DFT results

formula  space group  system  method  remark  surface energy relative to the bulk and H2 molecules [J/m²]
SnGe(100)  Pmna  H-passivated thin film, t = 6.4 Å  r2SCAN  -  0.344
Ge3Si(11-20)  P3m1  H-passivated thin film, t = 10.0 Å  PBE  -  0.295
Ge(111)  -  H-passivated thin film, t = 6.5 Å  r2SCAN  doubtful: it includes the strain energy of another functional's geometry  0.306
wurtzite SiGe(11-20)  -  H-passivated thin film, t = 9.9 Å  PET-OMAD-S (machine-learned potential)  -  0.229